Within the study of adsorption in HSE06+D4 (starting from r2SCAN's structures), a (001)-oriented Nb2La3N6 surface (space group I4/mmm) is found to have an adsorption energy of Cl by HSE06+D4 of -2.83 eV.
a (111)-oriented Al surface (space group Fm-3m) was studied in the study of adsorption in HSE06+D4 (starting from r2SCAN's structures), where its adsorption energy of Cl by HSE06+D4 equals -1.33 eV.
Within the study of adsorption in HSE06+D4 (starting from r2SCAN's structures), the (111) surface of Ni20Al3B6 (space group Fm-3m) is found to have an adsorption energy of Cl by HSE06+D4 of -2.00 eV.
Within the study of adsorption in HSE06+D4 (starting from r2SCAN's structures), a (0001)-oriented Al3Zr2C4 surface (space group P63/mmc) is found to have an adsorption energy of Cl by HSE06+D4 of -2.58 eV, an adsorption energy of NH3 by HSE06+D4 of -1.41 eV and an adsorption energy of Cl less that of NH3 by HSE06+D4 of -1.18 eV.